DFT results

crystal; system; theory; d_av(La–O_carboxyl) [angstrom]; mean La–O(water) bond distance [angstrom]; number of solute–outer water hydrogen bonds with the solute as donor; hydrogen-bond number N_HB (donor: outer waters, acceptor: solute)
[La(C₄H₅O₆)(H₂O)₈]²⁺ in aqueous solution; "tricapped trigonal prismatic, singlet, ligand bound by 1 carboxyl O, protonated at alcohol O ×2 and carboxyl O; ligand, in any protonation state: L-tartrate"; B3LYP-D4/C-PCM with 12 explicit outer waters; 2.616; 2.675; 11; 6